DFT results

Within r²SCAN, an O atom (bonded to 2 In and 2 Zn; 3.32 Å from the defect) at interstitial H (charge -1; as a hydroxyl; nearest metals Ga at 2.4 Å, Ga at 2.5 Å, Zn at 2.8 Å, Ga at 2.9 Å and Ga at 3.1 Å) in amorphous form of InGaZnO4 (remark: not checked against measurements; a learned potential made the glass; metals trap two of the electrons, and in HSE06 such forms are almost never as stable as charge +1; without the cell's charged background, about 0.2 eV higher per unit of positive charge; with the core hole its sign may differ) is found to have an initial-state O 1s binding-energy shift (relative to its element's mean in the defect-free film) of -0.54 eV and an initial-state O 1s binding-energy shift (relative to the same atom without the defect) of -0.03 eV.